Calculated properties

Compound & Symmetry & Theory & Result & measured \\
\hline
Cs2PtF6 & P-3m1 & HSE06 & calculated bandgap energy 4.96 eV & - \\
Ti-Pd compound TiPd$_{3}$ & I4/mmm & r²SCAN & line resistivity at 8 nm linewidth and 300 K (square cross-section, r2SCAN) 28.6 μΩ cm & - \\
K2BaSnS4 & Cm & DD-r²SCANH with spin-orbit coupling & calculated bandgap energy 4.27 eV & K2BaSnS4 (trigonal, R3c): band gap = 3.09 eV \\
YAl$_{3}$C$_{3}$ (yttrium aluminum carbide) & R3m & r²SCAN+rVV10 & effective hole mass m$_{h}$* along the direction of largest mass 1.33 m_e; vertical energy spacing from the valence band edge to the next band below 0.22 eV; smallest vertical gap to the next band up among states near the conduction band edge 1.59 eV; smallest energy separation to the next band among states near the valence band maximum 0.00 eV; average effective mass of the heavier carrier 0.66 m_e; electron vs. hole anisotropy contrast 9.0 & - \\